Calculated properties

- SiH3(NMe2) adsorbed on α-cristobalite SiO2(101) with 4.9 NH2 per nm², 0.61 intact molecules per nm²: r2SCAN+rVV10 (remark: the surface is metastable, as it has a lower form) net Bader charge on the adsorbate 0.01 e, vacuum level shift on adsorption 0.10 eV
- I(ads) on Ru(0001) carrying 1.3 preadsorbed hfac ligands per square nanometre, 1.59 nm² cell, hfac: hexafluoroacetylacetonate: rev-vdW-DF2 net Bader charge on the adsorbate -0.09 e, work function change on adsorption -0.20 eV, highest harmonic wavenumber of the adsorbate 133 cm-1
- adsorbed CH$_2$OH on Al-terminated NiAl(100): rev-vdW-DF2 net Bader charge on the adsorbate -0.89 e, work function change on adsorption (one adsorbate per 1.0 nm²) -0.54 eV, highest harmonic wavenumber of the adsorbate 3580 cm-1
- SiH3SiH2 adsorbed on Ru/Si-terminated CsCl-type RuSi(110) precovered with 14.4 F per nm², 0.97 nm² cell: rev-vdW-DF2 (remark: the surface itself rearranges; the layer rearranges into a lower form than its reference; an adsorbed state may be short-lived; the search may have missed a lower arrangement of the layer; may include a further rebuilding of the surface; the layer is metastable) net Bader charge on the adsorbate 0.43 e, work function change on adsorption -0.78 eV, highest harmonic wavenumber of the adsorbate 2219 cm-1
- AlH(CH$_3$)$_2$ adsorbed on Al-terminated Al$_3$Ta(110) precovered with 8.6 Cl per nm², lateral cell area: 1.4 nm²: rev-vdW-DF2 (remark: the surface itself rearranges; the layer rearranges into a lower form than its reference; the layer has a lower arrangement that the search missed; may include a further rebuilding of the surface) net Bader charge on the adsorbate -0.17 e, work function change on adsorption -0.27 eV, highest harmonic wavenumber of the adsorbate 3061 cm-1
- N(CH$_3$)$_2$ adsorbed on Si-terminated Mo$_3$Si(110) precovered with 14.8 N per nm², lateral cell area: 1.35 nm²: rev-vdW-DF2 (remark: the surface itself rearranges; the layer rearranges into a lower form than its reference; the layer has a lower arrangement that the search missed; may include a further rebuilding of the surface) net Bader charge on the adsorbate -0.72 e, highest harmonic wavenumber of the adsorbate 3015 cm-1
- SiH$_2$Cl$_2$ adsorbed on Cu(100) bearing a half-monolayer c(2×2) Cl adlayer in fourfold hollow sites, 0.99 intact molecules per nm²: r2SCAN+rVV10 net Bader charge on the adsorbate 0.00 e, work function change on adsorption -0.26 eV
- ZrCl$_4$(ads) on clean Ag(111), 0.87 intact molecules per nm²: r2SCAN+rVV10 net Bader charge on the adsorbate -0.29 e, work function change on adsorption 0.59 eV